Calculated properties

[r2SCAN+rVV10] trimethyl(pyrrolidino)silane adsorbed on β-Si3N4(0001) with 6.0 F and 6.0 NH per nm², coverage 0.67 × 10¹⁴ cm⁻², molecular state: closest-contact distance between adsorbate H and surface F atoms not bonded to each other = 2.49 angstrom
[LAK on r2SCAN geometries] amorphous InGaZnO_x (In/Ga/Zn molar ratio 1/3/2), In atom (bonded to 5 O; 2.69 Å from the defect) at an O vacancy (charge 0; the missing O was bonded to 1 In and 2 Ga; nearest metals Ga at 1.5 Å, Ga at 1.6 Å, In at 2.7 Å, Zn at 3.3 Å and In at 3.5 Å) (remark: such values missed their lab check, which had only other elements; a learned potential made the glass): C_Q(¹¹⁵In) = 428 MHz
[B2GP-PLYP-D3(BJ)//ωB97X-D3(BJ)] gas-phase dissociative electron attachment e⁻ + Rh(Me-amd)(C2H4) → Rh(C2H4) + Me-amd⁻, Me-amd: N,N'-dimethylacetamidinato (remark: not checked against measurements): thermochemical threshold at 0 K = 1.58 eV
[r2SCAN+rVV10] BCl3 on amorphous InGaZnO4 with 6.9 OH/nm², coverage 0.86 × 10¹⁴ cm⁻², molecular state (remark: not checked against measurements; one small patch, and a learned potential made the glass; the surface is metastable, as it has a lower form; a bond of the surface opens): adsorption energy E_ads (negative = exothermic) = -2.42 eV
[HSE06 on r2SCAN+rVV10 geometries] Ti-substituted Hf0.5Zr0.5O2 (monoclinic, P21/c) with a Ti cation fraction of 6.25%, lattice-matched to the polar phase's (111) plane under -2% biaxial strain, own minimum-energy orientation, cation disorder from a single Hf15Zr15Ti2O64 SQS (remark: not checked against measurements; the monoclinic phase is strongly distorted): top of the occupied states relative to that of the polar orthorhombic Pca2_1 film, anion-aligned = -0.16 eV, CBM relative to the polar Pca21 film's CBM, anion-aligned = 0.13 eV
[harmonic transition-state theory on r2SCAN+rVV10//rev-vdW-DF2] scission of surface-bound CC(O)CC(C)O into surface-bound CC(C)O and CCO on Mo(321) (remark: the same calculation in rev-vdW-DF2 missed its lab check on barriers): 200 °C forward rate constant, log10(k/s⁻¹) = 1.6, 300 °C forward rate constant, log10(k/s⁻¹) = 3.7, 400 °C forward rate constant, log10(k/s⁻¹) = 5.2, common logarithm of the rate constant of the back reaction in s⁻¹ per site, at 300 °C and unit coverages = 0.8
[RPBE//rev-vdW-DF2] an adlayer of Cp on Si-terminated tetragonal MoSi2(112), 1.65 nm² cell (remark: not checked against measurements): average formation energy per adsorbate at a coverage of 4.2 nm⁻², relative to gas-phase CH4 and H2 = 6.79 eV, average formation energy per adsorbate at a coverage of 4.8 nm⁻², relative to gas-phase CH4 and H2 = 7.01 eV
[detailed balance with unit sticking on optB88-vdW//rev-vdW-DF2] [Al(N(CH3)2)2Cl] adsorbed on the NiAl(110) slab with both Al and Ni in its terminating layer (remark: the same calculation in rev-vdW-DF2 missed its lab check on binding energies): log10 of the desorption rate constant in s⁻¹ at 200 °C = -9.0, log10 of the desorption rate constant in s⁻¹ at 300 °C = -4.0, log10 of the desorption rate constant in s⁻¹ at 400 °C = -0.5
[PBEsol + Landauer transport] Cl substituting for Al at the Σ9 (221)[1-10] symmetric tilt grain boundary in CsCl-type RuAl, 3.75 solute atoms per nm² (remark: the same calculation in r2SCAN missed its lab check on pure metals' clean boundaries; may not be converged): added area-specific resistance vs. the undoped boundary = 0.673 fΩ m², resistance–area product (RA) = 1.49 fΩ m², mean reflection coefficient for electrons = 67.3 %, Landauer conductance divided by cross-sectional area = 0.4510 ×10¹⁵ S/m²
[r2SCAN+rVV10//rev-vdW-DF2] titanium disilicide (TiSi2) (Fddd, #70), (001) face, axes: 4.8 × 8.3 × 8.5 Å (remark: not checked against measurements): work function Φ = 3.79 eV; vs measured: TiSi2 (Fddd): work function = 4 eV (approximate mid-value of reported values)
[RPBE//rev-vdW-DF2] C2H4* → CH2CH* + H* on Ni(111): reaction barrier measured from the adsorbed reactant = 0.70 eV, apparent activation barrier, referenced to the gas-phase reactant = 0.46 eV
[rev-vdW-DF2//r2SCAN+rVV10] NiSi(010) (Pnma, b < a and b < c) with 21.3 H atoms per nm² adsorbed on the clean surface, removal of one surface atom as Ni(g), 1.13 nm² slab cell (remark: not checked against measurements; a rebuilt layer, which a real surface needn't reach; an upper bound; the starting surface has a lower form): lowest removal energy found among the sites, with any ligands supplied by the surface = 5.86 eV
[r2SCAN+rVV10] atomic sulfur adsorbed on suspended monolayer 2H-WS2 subjected to 2% equibiaxial tension: lowest-energy charge state for a mid-gap Fermi level = 0.00 e
[a mean-field microkinetic model on r2SCAN+rVV10//rev-vdW-DF2 (worse than guessing on published processes)] thermal ALD cycle IrCl3 / purge / SiH4 / purge for Ir on Ir(111), doses: 10 Pa for 2 s then 100 Pa for 10 s, with 5 s purges (remark: this model missed its lab check; some by-products' volatility is assumed; self-limited growth, with solid Ir3Si5 favoured): net Ir atom uptake per ALD cycle at 100 °C = 0.16 atoms/nm²
[rev-vdW-DF2] adsorbed NH on the (0001) surface of cobalt, slab cell with a surface area of 0.85 nm²: work function for an areal density of 1.2 adsorbates per nm² = 4.87 eV, average Bader charge per adsorbate at a coverage of 1.2 nm⁻² = -0.68 e, work function for an areal density of 4.7 adsorbates per nm² = 3.85 eV, average Bader charge per adsorbate at a coverage of 4.7 nm⁻² = -0.70 e, work function for an areal density of 7.1 adsorbates per nm² = 3.27 eV, average Bader charge per adsorbate at a coverage of 7.1 nm⁻² = -0.67 e
[r2SCAN meta-GGA] non-crystalline Ga-Zn oxide of metal composition Ga:Zn = 1:2, Ga atom (with a share of the trapped electrons; neighbours O at 1.91, 1.98, 2.05 and 2.27 Å; nearest metal Ga at 2.56 Å; 1.57 Å from the defect) at an O vacancy (charge 0; the missing O was bonded to 2 Ga and 1 Zn; nearest metals Ga at 1.6 Å, Ga at 1.6 Å, Zn at 2.9 Å, Zn at 3.4 Å and Zn at 3.4 Å) (remark: not checked against measurements; a learned potential made the glass; includes a lasting rearrangement of the glass; with the core hole its sign may differ): initial-state chemical shift of the Ga 1s binding energy from its mean in the defect-free film = 0.55 eV, ΔEB(Ga 1s, initial state) with respect to the same site in the defect-free cell = 0.14 eV